DFT results

- ordered Sn$_{0.5}$Si$_{0.5}$STe$_{0.75}$Se$_{0.25}$, two-dimensional crystal: vdW-DF-C09 calculated band gap 0.00 eV
- HfZr2TiO8 in C222: GW (G₀W₀@PBE) calculated band gap 4.79 eV
- hexagonal GeO$_{2}$(0001) surface, film 9.4 angstroms in thickness: DFT-LDA calculated band gap 3.02 eV; vs expt.: bulk GeO2 (hexagonal, quartz type, P3121): band gap 6.6 eV
- BaSrCa8 in P4/m, (110) surface, 6.2 Å film: DFT (PBEsol) calculated band gap 0.00 eV